When Co (hcp, P63/mmc) is measured, the bulk modulus is 191.4 GPa.
Q: What does r²SCAN give for dhcp Co (P63/mmc)?
A: The log moment slope with log volume is 0.45 and the hydrostatic bulk modulus is 224 GPa.

Task: estimate the r²SCAN result for Fe₆AlB₂ (Immm).
Answer: log moment slope with log volume 0.85 and hydrostatic bulk modulus 178 GPa

Q: What does r²SCAN give for La₃ScSn₂ (Immm)?
A: The log moment slope with log volume is 0.30 and the hydrostatic bulk modulus is 50.4 GPa.

Q: What does r²SCAN give for Ti₃Co₂Au (P4/mmm)?
A: The log moment slope with log volume is 1.67 and the hydrostatic bulk modulus is 153 GPa.

Q: What does r²SCAN give for Cr₃GeN (P4̄2₁m)?
A: The log moment slope with log volume is 1.13 and the hydrostatic bulk modulus is 125 GPa.

Task: estimate the r²SCAN result for MoMnRhSi (F4̄3m).
Answer: log moment slope with log volume 1.63 and hydrostatic bulk modulus 213 GPa

Q: What does r²SCAN give for FeRh₂Se₄ (Cm)?
A: The log moment slope with log volume is 0.44 and the hydrostatic bulk modulus is 91.7 GPa.

Task: estimate the r²SCAN result for La6GaSn (P4/mmm).
Answer: log moment slope with log volume 8.17 and hydrostatic bulk modulus 41.9 GPa